Computed values

Crystal  System  Functional  Remark  Solution energy (taking up fluorite CeO2 and giving off monoclinic HfO2) [eV per Ce]  Magnitude of the change on doping in the vacuum-level step [eV]
a free-standing (001) film of 6 cation layers cut from monoclinic (P21/c) HfO2  2×1 cell, bare, doped with 1 Ce for Hf per 53 Å² cell, dopants in the middle layers  r2SCAN+rVV10  not checked against measurements  0.886  0.00